DFT results

formula	space group	case	observed	method	remark	result
Sn4Ge3Si5	Cm	-	-	DFT (PBE)	-	volume per atom 27.9 Å³ per atom
chalcopyrite zinc silicon phosphide	I-42d	-	electron mass = 0.11 m_e	DFT (PBE)	-	electron effective mass 0.36 m_0
TiSrSi2	Pmc21	-	-	PET-OMAD-S (machine-learned potential)	-	VRH shear modulus G 49.03 GPa; modulus of elasticity (Hill average) 115.9 GPa
InHF2	P4/mmm	-	-	DFT (PBEsol)	-	volume per atom 16.3 Å³ per atom
GaLaMg	P-62m	at the lattice parameters of MgGdGa	-	DFT (PBEsol)	doubtful	DOS near E_F (about ±0.2 eV) 0.391 states/eV per atom
Cd5SSe4	R3m	+3% biaxial strain in the (001) plane, other dimensions held	-	rSCAN	-	directionally averaged hole effective mass (harmonic mean) 0.275 m_0; strain energy per atom 17.95 meV/atom; direction-averaged in-plane stress σ_ip (positive for tension) 3.206 GPa
Nb2InScS4Se4	-	2D slab, strained +1% along both in-plane axes	-	DFT (PBEsol)	-	workfunction 5.61 eV
AuCuO	Cmme	-	-	DFT (PBEsol)	-	formation energy from the elements -0.16 eV atom⁻¹
Pd2PbO3	Cmmm	under 8 GPa pressure	-	DFT (PBEsol)	-	volume per atom 13.1 Å³ per atom
TiHf2S6	-	2D slab, strained +1% along both in-plane axes	-	DFT (LDA)	-	calculated VBM–CBM gap 0.53 eV
In3Ca2As3	P4mm	-1% strain applied along the [110] axis	-	DFT (PBEsol)	-	DOS near E_F (about ±0.2 eV) 0.281 states/eV per atom; strain energy per atom 0.450 meV/atom; uniaxial normal stress (compression negative) -0.700 GPa
TiSnBa2O6	Amm2	-	-	DFT (PBEsol)	-	calculated minimum direct band gap 2.666 eV
ordered AlAs0.5Sb0.5	P3m1	biaxially strained by +2% in the (0001) plane	-	DFT (PBEsol)	-	perpendicular strain ε_⊥ along the (0001) normal -0.942 %
NiNa5KO4	Cc	-	-	PBE+U	-	volume per atom 14.5 Å³ per atom
NbWTe4	P-6m2	-	-	rVV10	-	formation energy from the elements -0.16 eV atom⁻¹
Ni3Au3Fe2	P-4m2	-	-	DFT (LDA)	-	DOS near E_F (about ±0.2 eV) 1.329 states/eV per atom; spin polarization near the Fermi level -75.71 %; maximum local spin moment 2.928 μB